{"formula": "reduced-density amorphous InGaZnO4 (ρ = 5.53 g cm⁻³)", "case": "Zn atom (neighbours O at 1.93, 1.94 and 2.07 Å; H at 1.76 Å; nearest metal In at 2.84 Å; 1.76 Å from the defect) at interstitial H (charge -1; as H on metal; nearest metals Zn at 1.8 Å, In at 1.9 Å, Zn at 2.5 Å, Ga at 2.8 Å and In at 3.1 Å)", "xc": "r2SCAN", "remark": "not checked against measurements; a learned potential made the glass; usually not the lowest form at this charge; without the cell's charged background, about 0.2 eV higher per unit of positive charge; with the core hole its sign may differ", "Zn 1s binding energy shift without final-state effects, relative to the Zn average in the defect-free film [eV]": 0.09, "initial-state ΔBE(Zn 1s) vs. the same atom without the defect [eV]": -0.46}